{"compound": "PbK4CSe", "space_group": "R3m", "method": "PBE+D3", "remark": "doubtful: it includes the strain energy of another functional's geometry", "E_form [eV atom⁻¹]": 0.0}
{"compound": "ordered Sn0.125Si0.375Ge0.5", "space_group": "P-43m", "system": "under biaxial strain of -2% in the (001) plane", "method": "DFT-PBEsol", "elastic strain energy [meV/atom]": 7.900, "average in-plane stress (tensile positive) [GPa]": -2.760}
{"compound": "PtPdGa2", "space_group": "P4/mmm", "method": "PET-OMat-S (machine-learned potential)", "bulk modulus [GPa]": 141}
{"compound": "ZrNi2O4", "space_group": "C2/c", "method": "DFT-r2SCAN", "net magnetization [μ_B/atom]": 0.0}
{"compound": "Mo3WS8", "space_group": "Pmm2", "method": "rev-vdW-DF2", "remark": "doubtful", "average electron effective mass [m_0]": 0.70}
{"compound": "CdSiSe2", "space_group": "P-6m2", "system": "on the lattice of CdSiS2", "method": "rSCAN", "density of states within about 0.2 eV of the Fermi energy [states/eV per atom]": 0.280}
{"compound": "Fe4Ho2Si5", "space_group": "Ibam", "method": "DFT-PBE", "unit-cell parameter a [Å]": 7.609, "b-axis lattice constant [Å]": 16.25, "unit-cell edge length c [Å]": 5.093}
{"compound": "Sn5Ge7", "space_group": "C2", "method": "PET-OMat-S (machine-learned potential)", "cell volume per atom [Å³/atom]": 26}